{"formula": "α-LiGaO2", "case": "(10-14) surface", "xc": "DFT-r2SCAN", "surface energy σ [J/m2]": 0.89}
{"formula": "CuCdAlTe3", "sg": "Cm", "case": "(1 1 -2) surface", "xc": "r²SCAN+rVV10", "surface energy σ [J/m2]": 0.51}
{"formula": "beta′-MoO3", "sg": "P21/c", "case": "(100) surface", "xc": "DFT-r2SCAN", "remark": "perhaps lowered by a distortion", "surface energy σ [J/m2]": 0.50}
{"formula": "LiCaLaTeO6", "sg": "Pc", "case": "(1 0 -2) surface", "xc": "DFT-r2SCAN", "surface energy σ [J/m2]": 0.99}
{"formula": "β-SeO2", "case": "(1 0 0) surface", "xc": "r²SCAN+rVV10", "surface energy σ [J/m2]": 0.43}
{"formula": "Pb2ScHf6N6", "sg": "P-3m1", "case": "(0001) surface", "xc": "DFT-r2SCAN", "surface energy σ [J/m2]": 0.09}
{"formula": "K2CdTe2", "sg": "Ibam", "case": "(120) surface", "xc": "r²SCAN+rVV10", "surface energy σ [J/m2]": 0.30}
{"formula": "RbReO4", "sg": "Pbcn", "case": "(1 1 1) surface", "xc": "r²SCAN+rVV10", "surface energy σ [J/m2]": 0.23}
{"formula": "CdAl12Sn5O24", "sg": "P1", "case": "(2 0 -1) surface", "xc": "DFT-r2SCAN", "surface energy σ [J/m2]": 0.82}
{"formula": "Rb2PbS3", "sg": "C2/m", "case": "(20-1) surface", "xc": "DFT-r2SCAN", "remark": "perhaps lowered by a distortion", "surface energy σ [J/m2]": 0.20}
{"formula": "Nb6Ni16Ge3As4", "sg": "R-3m", "case": "(11-23) surface, no spin", "xc": "DFT-r2SCAN", "surface energy σ [J/m2]": 2.00}
{"formula": "Ca2Bi2O7", "sg": "P3121", "case": "(10-13) surface", "xc": "DFT-r2SCAN", "remark": "may be polar", "surface energy σ [J/m2]": 1.03}
{"formula": "Cs2Sn2W3O12", "sg": "P213", "case": "(1 1 1) surface", "xc": "DFT-r2SCAN", "surface energy σ [J/m2]": 0.32}
{"formula": "Bi2Ge2S7", "sg": "P1", "case": "(01-1) surface", "xc": "r²SCAN+rVV10", "surface energy σ [J/m2]": 0.21}
{"formula": "InNbO3", "sg": "R3m", "case": "(10-10) surface", "xc": "DFT-r2SCAN", "surface energy σ [J/m2]": 0.34}
{"formula": "Sn3GeO8", "sg": "P2/m", "case": "(1 0 0) surface", "xc": "DFT-r2SCAN", "surface energy σ [J/m2]": 1.39}
{"formula": "MgZn2O3", "sg": "P63mc", "case": "(21-30) surface", "xc": "DFT-r2SCAN", "surface energy σ [J/m2]": 1.29}
{"formula": "La5InN4", "sg": "P63/mmc", "case": "(21-30) surface", "xc": "DFT-r2SCAN", "surface energy σ [J/m2]": 0.86}
{"formula": "Ni2Ga3Sb", "sg": "R3m", "case": "(01-15) surface, without spin polarization", "xc": "DFT-r2SCAN", "surface energy σ [J/m2]": 0.97}
{"formula": "PbHfS3", "sg": "Pnma", "case": "(0 1 0) surface", "xc": "DFT-r2SCAN", "surface energy σ [J/m2]": 0.48}
{"formula": "Ba3SrC6", "sg": "Pm", "case": "(101) surface", "xc": "r²SCAN+rVV10", "surface energy σ [J/m2]": 0.63}
{"formula": "Ta4Ni4In3Ga", "sg": "P-43m", "case": "(311) surface, no spin", "xc": "DFT-PBEsol", "remark": "may be polar", "surface energy σ [J/m2]": 2.21}
{"formula": "full-Heusler Co2CrGe", "case": "(2 1 1) surface", "xc": "DFT-r2SCAN", "surface energy σ [J/m2]": 2.44}
{"formula": "Hf2GaAl", "sg": "Amm2", "case": "(1 1 1) surface", "xc": "DFT-r2SCAN", "surface energy σ [J/m2]": 1.81}